formula & case & method & remark & result \\
\hline
splitting of AlH(CH$_{3}$)F* into AlHF* and CH$_{3}$* on Al-terminated γ-TiAl(110) & - & r2SCAN+rVV10//rev-vdW-DF2 & this method puts whole depositions too far uphill; the slab's lower magnetic state isn't used & reaction energy at infinite separation of the adsorbed species 0.59 eV \\
clean Ru(0001) surface & reaction MoCl5 → MoCl4* + Cl* at a full inhibitor layer of butanal (bound by butanal → C4H7O* + ½ H2; 3.8 per nm²), A = 1.57 nm² per cell & r2SCAN+rVV10 & not checked against measurements; the inhibitors move aside, over an unknown barrier & final-state energy with products adsorbed, relative to reactants at infinite separation -2.44 eV \\
CCHCHCHCO* dissociation into CHCHCHC* and CO* on Rh(111) & - & RPBE//rev-vdW-DF2 & not checked against measurements & reaction energy at infinite separation of the adsorbed species -0.77 eV \\
reaction Ir(acac)* + H* → Ir* + Hacac* on Ir(211) & Hacac: acetylacetone (enol), acac: acetylacetonate & r2SCAN+rVV10//rev-vdW-DF2 & this method puts whole depositions too far uphill & reaction energy at infinite separation of the adsorbed species 0.55 eV \\
non-crystalline TiO$_{2}$ with 4.1 surface OH groups per square nanometer & reaction O-H* + Ti(NMe2)4 → O-Ti(NMe2)3* + HNMe2 (Ti(NMe2)4 = tetrakis(dimethylamido)titanium) at a full inhibitor layer of acetic acid (bound by AcOH + OH* → C2H3O2* + H2O; 4.1 per nm²), less one molecule per cell,, A = 1.46 nm² per cell & HSE06-D3(BJ)//r2SCAN+rVV10 & not checked against measurements; one patch of a glass that a learned potential made & final-state energy with products adsorbed, relative to reactants at infinite separation -2.31 eV; overall energy change of reaction from isolated reactants to isolated products -1.85 eV \\
MoO(NH$_{2}$)* decomposition to Mo(NH$_{2}$)* + O* over Mo/N-terminated β-Mo$_{2}$N(001) & - & rev-vdW-DF2 & this method puts whole depositions too far uphill & reaction energy at infinite separation of the adsorbed species 1.51 eV \\
the reaction CCC* → C2* + C* on Mo(110) & - & RPBE//rev-vdW-DF2 & not checked against measurements & reaction energy at infinite separation of the adsorbed species -0.69 eV \\
OSG network (SiCOH) of composition Si$_{32}$C$_{16}$O$_{48}$H$_{32}$ whose bridging units are 25% CH$_{2}$ & reaction Si-O + HF → Si-F + H-O of one molecule with one Si-O bond, for one 1.62 Å Si–O bond selected for low transition-state energy, attacked Si coordinated by 3 O and 1 C, leaving O by 2 Si, Si–O–Si angle 127° & r2SCAN+rVV10 & this method missed its lab check on reaction energies; the glass is a bond-switching model; the attacked bond doesn't fully break & energy of reaction from the separated gas molecule and glass, negative when energetically favored 0.06 eV \\
clean W(110) surface & reaction MoCl5 → MoCl4* + Cl* at a full inhibitor layer of 1-hexene (bound by BuCHCH2 → C6H11* + ½ H2; 3.4 per nm²), A = 1.48 nm² per cell & r2SCAN+rVV10 & not checked against measurements; other bonds change too; the inhibitors move aside, over an unknown barrier & final-state energy with products adsorbed, relative to reactants at infinite separation -3.81 eV \\
non-crystalline SiO$_{2}$ with 4.1 surface OH groups per square nanometer & reaction MoF6 → MoF5* + F* at a full inhibitor layer of butylphosphonic acid (bound by BuPO3H2 + OH* → PC4H10O3* + H2O; 3.4 per nm²), A = 1.45 nm² per cell & rev-vdW-DF2//r2SCAN+rVV10 & not checked against measurements; one patch of a glass that a learned potential made; the slab has a lower form & final-state energy with products adsorbed, relative to reactants at infinite separation 0.56 eV \\
amorphous HfAl2O5 & reaction Al-O + HF → Al-F + H-O of one molecule with one Al-O bond, at one 1.8 Å bond picked for a low transition state, with the attacked Al bonded to 4 O, and the leaving O to 3 Al at angles of 120° and 131° to the bond & PBE0-D3(BJ) on r2SCAN+rVV10 geometries & the same calculation in r2SCAN+rVV10 missed its lab check on reaction energies; a learned potential made the glass; other bonds change too; the search is unsure in glasses with a metal; the molecule falls apart with no barrier; includes a lasting rearrangement of the glass & energy of reaction from the separated gas molecule and glass, negative when energetically favored -1.28 eV \\
adsorbate-free NiO(100) & etch step *OH + *OH → *O + H2O(g) (H2O forming from OH and a neighbouring OH; once the site has reacted with 2 HCl), surface area of 1.38 nm² per cell & ωB97M-V//r2SCAN+rVV10 & not checked against measurements; no Hubbard U; other bonds change too; the initial surface may have a lower form & reaction energy to separated products at the most favourable site found 1.27 eV \\
otherwise H-covered 4H-SiC(000-1) with bilayer steps & reaction Br* + H* → HBr(g) (recombinative desorption) at two neighbouring atoms of a step's edge (Si-Br and Si-H), 2.62 nm² cell & r2SCAN+rVV10 & not checked against measurements; a structure isn't fully relaxed; its electronic state is in doubt & energy change of reaction, final state = separated products 4.11 eV; E$_{des}$ of the gaseous product 0.25 eV \\
SiF* + H* → HF* + Si* on the Si-terminated PtSi(011) surface (b < a < c) & - & r2SCAN+rVV10//rev-vdW-DF2 & not checked against measurements & reaction energy at infinite separation of the adsorbed species 2.09 eV \\
the reaction chain-C6* → CCCC* + C2* on Al-terminated RuAl(100) & chain-C6: a chain of bare carbon atoms & optB88-vdW//rev-vdW-DF2 & not checked against measurements & reaction energy at infinite separation of the adsorbed species 0.35 eV \\
bare TiN(100) & reaction benzaldehyde → C7H5O* + H* (by C-H scission, with the H going to the surface's N), 1.16 nm² cell & r2SCAN+rVV10 & not checked against measurements & final-state energy with products adsorbed, relative to reactants at infinite separation -0.31 eV \\
amorphous HfO2 with 6.7 OH per nm² & reaction C4H12NSi* + H2O → C4H13NOSi + H* at a full inhibitor layer of bis(dimethylamino)dimethylsilane (bound by SiMe2(NMe2)2 + H* → SiC4H12N* + C2H7N; 1.7 per nm²), 1.19 nm² cell & r2SCAN+rVV10 & this method missed its lab check on layers' densities and losses; one patch of a glass that a learned potential made & final-state energy with products adsorbed, relative to reactants at infinite separation 0.31 eV; overall energy change of reaction from isolated reactants to isolated products 1.00 eV; product desorption energy 0.68 eV \\
reaction (Cp)* → cyclo[CCHCHCHCH]* + H* on N-terminated ε-TaN(10-11) & - & RPBE//rev-vdW-DF2 & not checked against measurements & reaction energy at infinite separation of the adsorbed species -0.88 eV \\
the reaction (EtCp)* → cyclo[C(CHCH3)CHCHCHCH]* + H* on Ni(111) & - & r2SCAN+rVV10//rev-vdW-DF2 & not checked against measurements & reaction energy at infinite separation of the adsorbed species -0.27 eV \\
OH/H-terminated GaN(10$\bar{1}$0) (one OH per surface Ga, one H per surface N) & etch step *Ga + *OH + HI(g) → *Ga-I + H2O(g) (HI turning OH into H2O), simulation cell of 0.99 nm² & rev-vdW-DF2//r2SCAN+rVV10 & not checked against measurements & relative energy of the separated products (separated reactants = 0) -0.67 eV \\
CHOH* → CH* + OH* on Co/Si-terminated CoSi(100) & - & rev-vdW-DF2 & not checked against measurements & reaction energy at infinite separation of the adsorbed species -1.01 eV \\
dissociation of adsorbed CH$_{3}$C(CH$_{2}$)CH$_{2}$ into adsorbed CH$_{3}$C(CH)CH$_{2}$ and H on the Al/Sc-terminated Al$_{3}$Sc(111) surface & - & rev-vdW-DF2 & not checked against measurements & reaction energy at infinite separation of the adsorbed species -0.27 eV \\
reaction Al(iPr-amd)(C2H5)2* → Al(C2H5)2* + iPr-amd* on Al-terminated θ-CuAl2(001) & iPr-amd: N,N'-diisopropylacetamidinate & optB88-vdW//rev-vdW-DF2 & this method puts whole depositions too far uphill & reaction energy at infinite separation of the adsorbed species -0.13 eV \\
Al(N(CH$_{3}$)$_{2}$)I* → Al(N(CH$_{3}$)$_{2}$)* + I* on Al-terminated Al$_{3}$Ti(110) & - & optB88-vdW//rev-vdW-DF2 & this method puts whole depositions too far uphill & reaction energy at infinite separation of the adsorbed species 0.81 eV \\
the reaction SiI3OC(CH3)(CHC(CH3)(O))* → acac* + SiI3* on Si-terminated IrSi(011) (axes b < a < c) & acac: acetylacetonate & rev-vdW-DF2 & not checked against measurements; a lower, chelated state may have been missed & reaction energy at infinite separation of the adsorbed species -1.00 eV \\
bare Cu(111) & reaction [C6H5S]* + HfCl4 → Cl* + [C6H5S]HfCl3 at a full inhibitor layer of benzenethiol (bound by PhSH → C6H5S* + ½ H2; 5.4 per nm²), 1.48 nm² cell & r2SCAN+rVV10 & not checked against measurements & final-state energy with products adsorbed, relative to reactants at infinite separation 0.40 eV; overall energy change of reaction from isolated reactants to isolated products 0.98 eV \\
reaction iPr-amd* → CH3CH(CH2)NC(CH3)NCH(CH3)CH3* + H* on Co(0001) & iPr-amd: N,N'-diisopropylacetamidinate & r2SCAN+rVV10//rev-vdW-DF2 & not checked against measurements & reaction energy at infinite separation of the adsorbed species -0.29 eV \\
hydrogen loss from adsorbed HCO (HCO* → CO* + H*) on the Ni/Si-terminated NiSi(010) slab with bulk axes b < a < c & - & optB88-vdW//rev-vdW-DF2 & not checked against measurements & reaction energy at infinite separation of the adsorbed species 0.32 eV \\
bond scission of adsorbed SiH$_{3}$SiH$_{2}$SiH$_{2}$ that gives SiH$_{2}$SiH$_{2}$* and SiH$_{3}$* on Si-terminated C54-type TiSi$_{2}$(111) & - & rev-vdW-DF2 & not checked against measurements & reaction energy at infinite separation of the adsorbed species -0.16 eV \\
otherwise adsorbate-free In$_{0.25}$Ga$_{0.75}$N(10$\bar{1}$0) surface & reaction Mg(C5H5)2(g) + NH2* → NH(MgC5H5)* + C5H6(g) (exchange with a surface group; the two bonds swap partners) at a surface Ga atom, co-adsorbed H on an adjacent N, slab supercell with 1.39 nm² surface area per side & r2SCAN+rVV10 & not checked against measurements; one random arrangement of the alloy & reaction energy after desorption of the gaseous product, relative to the separated reactants -0.35 eV; energy change from separated reactants to products still adsorbed on the surface -1.43 eV; E$_{des}$ of the gaseous product 1.08 eV \\
clean Si(001)-(2×1) surface & reaction C2H2(g) → C2H2* (addition to dangling bonds; one C atom bonds to each site) at the two atoms of one dimer (bare Si and bare Si), A = 2.36 nm² per surface cell & HSE06-D3(BJ)//r2SCAN+rVV10 & not checked against measurements & reaction energy ΔE, separated reactants → product -3.06 eV \\
cyclo[C(CH$_{2}$CH$_{3}$)(SiCl)CHCHCHCH](ads) → cyclo[C(CH$_{2}$CH$_{3}$)(Si)CHCHCHCH](ads) + Cl(ads) on the Ni-terminated (100) surface of δ-Ni$_{2}$Si, indexed with b < a < c & - & optB88-vdW//rev-vdW-DF2 & not checked against measurements & reaction energy at infinite separation of the adsorbed species -0.43 eV \\